Calculated properties

Zn3Mn5O8 (space group I-43m) was studied in r2SCAN+U, where its magnetisation μ₀M with spins free to rotate equals 0.14 T and its net magnetic moment per magnetic atom with unconstrained spin directions equals 0.49 μB. tetragonal iron molybdenum oxide (Fe4Mo3O14) (space group P42/mnm) was studied in r2SCAN+U, where its magnetisation μ₀M with spins free to rotate equals 0.24 T and its stabilization energy of the lowest collinear or noncollinear state relative to the ferromagnet equals 174 meV per magnetic atom. Within r2SCAN+U, CuFeO2 (space group R3c) is found to have a magnetisation μ₀M with spins free to rotate of 0.00 T and a stabilization energy of the lowest collinear or noncollinear state relative to the ferromagnet of 194 meV per magnetic atom. Within r2SCAN+rVV10, NiAs-type CrSe (space group P63/mmc) is found to have a magnetisation μ₀M with spins free to rotate of 0.70 T and a stabilization energy of the lowest collinear or noncollinear state relative to the ferromagnet of 31 meV per magnetic atom. hexagonal iron scandium iridium oxide (Fe3ScIr2O9) (space group P63/mcm) was studied in r2SCAN meta-GGA, where its magnetisation μ₀M with spins free to rotate equals 0.00 T and its net magnetic moment per magnetic atom with unconstrained spin directions equals 0.00 μB. Within r2SCAN meta-GGA, tetragonal Mn2FeIr intermetallic (space group P4/mmm) is found to have a magnetisation μ₀M with spins free to rotate of 0.30 T and a stabilization energy of the lowest collinear or noncollinear state relative to the ferromagnet of 250 meV per magnetic atom. Within r2SCAN meta-GGA, MnFeSc2O6 (space group P31m) is found to have a magnetisation μ₀M with spins free to rotate of 0.00 T and a stabilization energy of the lowest collinear or noncollinear state relative to the ferromagnet of 159 meV per magnetic atom. rhombohedral copper iron scandium oxide (Cu2FeSc3O7) (space group R3m) was studied in r2SCAN+U, where its magnetisation μ₀M with spins free to rotate equals 0.00 T and its net magnetic moment per magnetic atom with unconstrained spin directions equals 0.00 μB.